Cs2K4IBr5 (Cmmm) / DFT-PBEsol / mean electron mass: 0.38 electron masses
Ba2NiSi3 (P-62m), Sb substituting for Si (site 1 of 2), 1 in 18 / DFT-r2SCAN / lattice constant a: 11.48 Å / lattice constant c: 3.894 Å / mean distance from the doped site to its 4 nearest neighbours: 2.663 Å / change in volume per atom: 0.972 %